DFT results

partially F-terminated AlN(0001) (three F to every four top Al atoms), surface Al atom (bonded to 3 N, and to C of the adsorbate; 1.8 Å below the adsorbate-free surface's top heavy atom) beside reacted ZnEt2 (split into C2H5Zn (on F) and C2H5 (on Al)), coverage 1.00 per nm²
functional: r²SCAN+rVV10
remark: the slab has an unscreened polarization field; other products may be lower
smallest bonded Al–N distance: 1.85 Å
longest Al–N bond length: 1.88 Å
bond length between surface Al and adsorbate C: 2.36 Å